- H2O2 on hydroxylated wz-ZnO(0001) with 5.6 nm⁻² bridging OH, molecular adsorption, coverage 0.92 nm⁻²: r2SCAN+rVV10 (remark: the slab has an unscreened polarization field; at best metastable, as a reacted form is lower in r2SCAN+rVV10; a bond of the surface opens) Bader charge on the adsorbate (net, positive for electron loss) -0.08 e, adsorbate-induced shift of the vacuum level 0.92 eV
- reaction Hf(CH3O)(MeCp)(CH3)* → Hf(MeCp)(CH3)* + CH3O* on Si-terminated HfSi(210) (axes b < c < a): harmonic transition-state theory on rev-vdW-DF2 (remark: this method missed its lab check on barriers) log10 k_fwd (s⁻¹) at 200 °C -0.7, log10 k_fwd (s⁻¹) at 300 °C 1.6, log10 k_fwd (s⁻¹) at 400 °C 3.3, log10 of the reverse rate constant in s⁻¹ at 300 °C, per site at unit coverages 5.7
- beryllium- and titanium-codoped wurtzite AlN, with 8.33% and 8.33% of cation sites occupied, respectively, zero external stress, single Al40Be4Ti4N48 SQS cell, lowest-lying free (unconstrained) switching path found, 48-f.u. cell: DFT (r2SCAN) (remark: not checked against measurements) energy barrier for polarization reversal 71.7 meV per formula unit
- O dangling bond (backed by one Si) with added H near the interface of amorphous SiO2 on monolayer MoS2, 0.5 Å deep in a-SiO2, measured from interface 1: r2SCAN+rVV10 (remark: one site in one model; includes a wider rearrangement of the stack; the defect moves or rebonds away from this site; a lower structure may be missing; the same calculation in HSE06 missed its lab check) binding energy of H relative to a free H atom (positive if bound), charge state 0 before and after binding 5.02 eV, energy released on binding a free H atom, Fermi level at the valence band maximum of monolayer MoS2 4.24 eV
- In-Ga-Zn oxide (amorphous, 3:1:2 metal atomic ratio), O atom (bonded to 1 In, 1 Ga and 2 Zn; 3.04 Å from the defect) at interstitial H (charge -1; as H on metal; nearest metals Zn at 1.7 Å, In at 1.8 Å, In at 2.8 Å, In at 2.8 Å and Ga at 3.4 Å): LAK on r2SCAN geometries (remark: such values missed their lab check; a learned potential made the glass; usually not the lowest form at this charge) C_Q (e²qQ/h) of ¹⁷O -1.99 MHz
- the reaction Si2Cl6* → SiCl2SiCl3* + Cl* on Co/Si-terminated CoSi(100) precovered with 3.4 PF3 per nm², 1.17 nm² cell: r2SCAN+rVV10//rev-vdW-DF2 (remark: the same calculation in rev-vdW-DF2 missed its lab check on clean surfaces' barriers; the slab's lower magnetic state isn't used) ETS − EIS, with the adsorbed reactant as initial state 0.16 eV, TS energy vs. gas-phase reactant -1.06 eV, change in apparent activation energy relative to the clean surface, both measured from the gas phase 0.59 eV
- In-Ga-Zn oxide (amorphous, 1:3:6 metal atomic ratio), H atom (of a hydroxyl; nearest O at 0.993 and 1.68 Å; its O has Zn at 1.96 Å (which has 4 O), In at 2.03 Å (4 O)) at interstitial H (charge +1; as a hydroxyl; nearest metals Zn at 2.5 Å, Ga at 2.7 Å, In at 2.8 Å, Zn at 3.0 Å and Zn at 3.1 Å): HSE06 on r2SCAN geometries (remark: such values missed their lab check, which had only other elements; a learned potential made the glass) NQCC C_Q for ²H 0.210 MHz, asymmetry parameter of the nuclear quadrupole interaction 0.11
- tetragonal SrTiO3 [I4/mcm], Au on Ti's site, charge 0, spin 1/2, about C1 symmetry, nucleus: O with 1 Ti at 1.87 Å, 1 Au at 2.14 Å and 3 Sr at 2.54 to 2.89 Å, 2.14 Å from the atom with the most spin: PBEsol on HSE06 geometries (remark: this charge is never the stable one; some of the distortion may be the host's own) ¹⁷O A_iso -96.0 MHz, ¹⁷O anisotropic HFCC A_aniso (A∥ = A_iso + 2A_aniso) -30.0 MHz, ¹⁷O CQ -5.07 MHz, local spin population from Voronoi analysis 0.193 electrons